Computed values

We ran r²SCAN with a full core hole on an O atom (neighbours Ga at 1.85 Å (which has 4 O), In at 2.16 Å (6 O), In at 2.16 Å (5 O); 2.09 Å from the defect) at an O vacancy (charge +2; the missing O was bonded to 2 In and 1 Ga; nearest metals In at 2.1 Å, In at 2.2 Å, Ga at 2.2 Å, In at 3.2 Å and In at 3.9 Å) in amorphous In-Ga-Zn-O (In:Ga:Zn = 4:1:1) (remark: such values missed their lab check; a learned potential made the glass) and found that its chemical shift of the O K absorption edge onset vs. the same atom with the defect absent is -0.20 eV and its O K-edge absorption centroid shift relative to the same atom without the defect is -0.14 eV.

We ran RPBE on a single Au adatom at a close-packed step of Cu(100) (remark: the same calculation in r2SCAN+rVV10 missed its lab check on metal adatoms) and found that its adsorption energy at the base of the step, with respect to an isolated atom (negative means binding) is -2.897 eV.

When the (Al_Si–C_Si) defect complex in alpha-quartz SiO2 (P3221) (charge +1, spin 1, about C1 symmetry, nucleus: O with 1 Si at 1.66 Å, with the most spin) is calculated with DD-PBE0 on HSE06 geometries, the ¹⁷O Fermi contact term is -25.0 MHz, the ¹⁷O anisotropic HFCC A_aniso (A∥ = A_iso + 2A_aniso) is -68.6 MHz, the e²qQ/h for ¹⁷O is -16.1 MHz and the net spin within the atom's Voronoi cell is 0.952 electrons.

We ran RPBE//rev-vdW-DF2 on *C2H2 → *CHC + *H over Pt(111) and found that its forward activation barrier from the adsorbed reactant is 1.39 eV and its transition-state energy relative to the gas-phase reactant is -0.52 eV.

We ran DFT-HSE06 on a Si atom (bonded to 2 O at 1.57 to 1.65 Å and 2 C at 1.87 Å; 0.8 Å into the 3C-SiC from the interface) in a stack of SiO2 on 3C-SiC(001) (remark: one small model of the interface) and found that its ground-state IAO charge of Si is 1.50 e.

We ran a collision-limit estimate on PBE0-D3(BJ) with Lindemann falloff on the gas-phase reaction WH2Cp2 → WHCp2 + H (remark: not checked against measurements) and found that its log10 of the upper limit to the rate constant in s⁻¹ at 300 °C in 100 Pa of N2 is -10.1.

We ran scalar-relativistic r²SCAN on an isolated Li⁰–Tl⁰ atom pair (lowest electronic state found, positive if the Tl end is positive) and found that its dipole at 0.4 Å internuclear separation is -0.86 D, its dipole at 0.45 Å internuclear separation is -0.81 D, its dipole at 0.5 Å internuclear separation is -0.84 D, its dipole at 0.6 Å internuclear separation is -1.29 D, its dipole at 0.7 Å internuclear separation is -2.29 D and its dipole at 0.8 Å internuclear separation is -3.16 D.

When the surface reaction CH2C(ads) + O(ads) → CHC(ads) + OH(ads) on Ir(211) is calculated with harmonic transition-state theory on RPBE//rev-vdW-DF2 (remark: a lower path, on which other bonds change too, may exist), the 200 °C forward rate constant per site at unit coverages, log10(k/s⁻¹) is -6.5, the 300 °C forward rate constant per site at unit coverages, log10(k/s⁻¹) is -3.1, the 400 °C forward rate constant per site at unit coverages, log10(k/s⁻¹) is -0.7 and the lg(k_rev/s⁻¹) at 300 °C, site-normalised, unit coverages is -4.3.

When the aqueous reaction H2O2 + Si2H6 → H2O + SiH3(OSiH3) (undissociated molecules at 1 mol/L in pure water, no explicit solvent) is calculated with PBE0-D3(BJ)/SMD//B3LYP-D4 (remark: checked against only a few measurements), the ΔG at 25 °C is -475.6 kJ mol⁻¹.

When calcium-doped tetragonal HfO2 (space group P42/nmc) with Ca on 9.38% of its cation sites and compensating vacancies on 4.69% of its O sites (stress-free, one quasi-random Hf29Ca3O61 cell) is calculated with DFT-r2SCAN (remark: the same calculation in r2SCAN+rVV10 missed its lab check; the tetragonal cell is distorted, and is tetragonal only on average; the cell is held, and may deform if free; nearer to cubic than to tetragonal), the mean static dielectric constant at fixed strain is 24.2, the lowest eigenvalue of the clamped static dielectric tensor is 20.7, the second-largest principal static permittivity at constant strain is 24.7 and the largest principal low-frequency dielectric constant, clamped (fixed strain) is 27.0.

When the aqueous half-reaction [VOF2(OH)(H2O)2] + H⁺ + e⁻ ⇌ [VOF2(H2O)3] is calculated with ωB97M-V/C-PCM//B3LYP-D4 with no outer waters (remark: the same calculation in ωB97M-V/SMD missed its lab check), the standard reduction potential E° versus the standard hydrogen electrode is 1.09 V.

We ran RPBE on rescaled r²SCAN geometries on a free-standing 0.7 nm thick (110) film of TiAl (P4/mmm) (indices of the four-atom cell, 5 atomic layers, both faces Al-terminated, 300 K, current along [001]) (remark: not checked against measurements; functionals differ widely on its moments) and found that its Sharvin conductance per unit width with EF shifted by -0.2 eV is 3.81 G₀/nm, its Sharvin conductance per unit width with EF shifted by -0.1 eV is 4.17 G₀/nm, its Sharvin conductance per unit width with EF shifted by +0.1 eV is 6.49 G₀/nm and its Sharvin conductance per unit width with EF shifted by +0.2 eV is 6.88 G₀/nm.